First-principles data

We ran DD-RSH-CAM on Rb2SrOsO6 in Fm-3m and found that its calculated band gap is 2.86 eV. When ordered Ba0.5Sr1.5TeBr2 in Pm, no. 6 is calculated with HSE06+D3(BJ), the formation energy is -2.33 eV per atom. When Xe in P63/mmc (at 1.5 GPa) is calculated with rVV10, the lowest zone-center optical phonon frequency (negative if imaginary) is 34.48 cm^-1. When AgGaSTe in Cc, no. 9 is calculated with PET-MAD-S 1.6 (machine-learned potential), the GH is 16.69 GPa, the Hill Young's modulus EH is 45.09 GPa, the maximum zone-centre phonon frequency ω_max of the modelled cell is 319.7 cm^-1, the νH is 0.351, the polycrystalline longitudinal sound velocity is 3.657 km s⁻¹ and the aggregate shear-wave velocity VS is 1.752 km s⁻¹.